Simulation summary

| compound | case | method | remark | maximum cross-section σ_max of the 1st of 2 O K-edge absorption peaks [Mb] | peak absorption cross section at the oxygen K edge (2nd peak out of 2) [Mb] |
|---|---|---|---|---|---|
| amorphous InGaZnO4 quenched at 3 K/ps | O atom (neighbours Ga at 1.84 Å (which has 4 O), Zn at 1.95 Å (4 O), In at 2.12 Å (5 O)), quenched structure 7, no defects, broadening of 1 eV, energy axis shifted so the ZnO peak matches experiment | r2SCAN with half a core hole | not checked against measurements; a learned potential made the glass | 0.88 | 1.10 |